Simulation summary

vaterite-type BGdO3 (C2/c, #15); derived from displacements and Berry phases for the dielectric response (r2SCAN); wavenumber of the lowest infrared-active vibration 140 1/cm
AlCaLiN2 (P21/c, #14); r2SCANh, of the electrons alone, at long wavelengths; n_max − n_min 0.072; index of refraction (n) 2.145